DFT results

Ru3Ir2Cr (space group Amm2, orthorhombic) | DFT (r2SCAN) | mean Ir–neighbor distance (12 nearest neighbors) 2.671 angstrom
Ir2NiV3 (space group C2/m, monoclinic) | DFT (r2SCAN) | mean Ir–neighbor distance (12 nearest neighbors) 2.652 angstrom | mean Ni–neighbor distance (12 nearest neighbors) 2.629 angstrom
Ni2Co6PtIr (space group Pm, monoclinic) | DFT (r2SCAN) | mean Ir–neighbor distance (12 nearest neighbors) 2.603 angstrom | mean Pt–neighbor distance (12 nearest neighbors) 2.613 angstrom
Ir3CoTi4Ge4 (space group Pm, monoclinic) | DFT (r2SCAN) | mean Ir–neighbor distance (12 nearest neighbors) 2.755 angstrom | mean Co–neighbor distance (12 nearest neighbors) 2.716 angstrom
Al6IrCo5Ta4 (space group Fmm2, orthorhombic) | DFT (PBEsol) | mean Ir–neighbor distance (12 nearest neighbors) 2.715 angstrom
Pt2Rh3Ir2 (space group C2/m, monoclinic) | DFT (r2SCAN) | mean Ir–neighbor distance (12 nearest neighbors) 2.718 angstrom
Ni16RhIrTa4 (space group P-1, triclinic) | DFT (r2SCAN) | mean Ir–neighbor distance (12 nearest neighbors) 2.602 angstrom
Pt2IrCo3Ti2 (space group C2/m, monoclinic) | DFT (r2SCAN) (remark: doubtful) | mean Ir–neighbor distance (12 nearest neighbors) 2.672 angstrom | mean Pt–neighbor distance (12 nearest neighbors) 2.672 angstrom